EuBiW2O9 [Pnma]
functional: HSE06+D3
μ_spin(Eu): 5.88 μ_B

rock-salt EuO
functional: PBE+D3
μ_spin(Eu): 6.56 μ_B
lab value: ordered moment = 6.9 μB (rock salt, for Eu)

orthorhombic EuZnGeS4 [Fddd]
functional: PBE
μ_spin(Eu): 6.72 μ_B

EuVO4 [I41/amd]
functional: AM05
μ_spin(Eu): 6.00 μ_B

orthorhombic EuF3 [Pnma]
functional: PBE0
μ_spin(Eu): 5.89 μ_B

monoclinic KEuPSe4 [P21/m]
functional: PBE
μ_spin(Eu): 6.78 μ_B

rock-salt EuSe
functional: optB88-vdW
μ_spin(Eu): 6.78 μ_B
lab value: ordered moment = 6.96 μB (NaCl type, for Eu, extrapolated to 0 K)

trigonal EuCd2P2 [P-3m1]
functional: BEEF-vdW
μ_spin(Eu): 6.84 μ_B

monoclinic K2EuSiSe5 [P21/c]
functional: vdW-DF3-opt2
μ_spin(Eu): 6.74 μ_B

KEuSiS4 [P21]
functional: HSEsol
μ_spin(Eu): 6.13 μ_B

EuWO4 [I41/a]
functional: r²SCAN
μ_spin(Eu): 6.66 μ_B
μ_spin(W): 0.06 μ_B

Eu3In2P4 [Pnnm]
functional: r²SCAN
μ_spin(Eu): 6.82 μ_B

trigonal EuZn2P2 [P-3m1]
functional: HSE06
μ_spin(Eu): 6.89 μ_B

orthorhombic EuGa2Se4 [Fddd]
functional: HSE06
μ_spin(Eu): 6.95 μ_B

tetragonal EuIrGe3 [I4mm]
functional: optB86b-vdW
μ_spin(Eu): 6.69 μ_B

cubic Eu3S4 [I-43d]
functional: B3LYP
μ_spin(Eu): 6.42 μ_B

orthorhombic BaEu2ZnO5 [Pnma]
functional: B3LYP
μ_spin(Eu): 5.91 μ_B

EuAuSb [P63/mmc]
functional: B3LYP
μ_spin(Eu): 6.97 μ_B

skutterudite EuRu4Sb12
functional: revPBE+D3
μ_spin(Eu): 6.79 μ_B

europium iron garnet (Eu3Fe5O12)
functional: r²SCAN+D4
μ_spin(Eu): 6.02 μ_B
μ_spin(Fe): 3.78 μ_B

monoclinic EuPO4 [P21/c]
functional: HSE06
μ_spin(Eu): 5.92 μ_B

orthorhombic EuCdGeS4 [Ama2]
functional: r²SCAN0
μ_spin(Eu): 6.93 μ_B

tetragonal EuSe2 [I4/mcm]
functional: BEEF-vdW
μ_spin(Eu): 6.83 μ_B

Eu2W3O12 [C2/c]
functional: LDA
μ_spin(Eu): 5.94 μ_B

trigonal EuMg2Sb2 [P-3m1]
functional: HSEsol
μ_spin(Eu): 6.96 μ_B

cubic EuTiO3 [Pm-3m]
functional: HSE06
μ_spin(Eu): 6.82 μ_B

tetragonal EuIr2Si2 [I4/mmm]
functional: r²SCAN
μ_spin(Eu): 6.67 μ_B

tetragonal EuPd2Si2 [I4/mmm]
functional: revPBE+D3
μ_spin(Eu): 6.59 μ_B

cubic Eu [Im-3m]
functional: revPBE+D3
μ_spin(Eu): 7.07 μ_B
lab value: Eu (bcc, Im-3m): ordered moment = 5.9 μB (for Eu, neutron diffraction)

monoclinic KEuGeS4 [P21]
functional: PBEsol
μ_spin(Eu): 6.35 μ_B

cubic EuB6 [Pm-3m]
functional: BEEF-vdW
μ_spin(Eu): 6.74 μ_B

EuCdGeSe4 [Ama2]
functional: vdW-DF2
μ_spin(Eu): 6.79 μ_B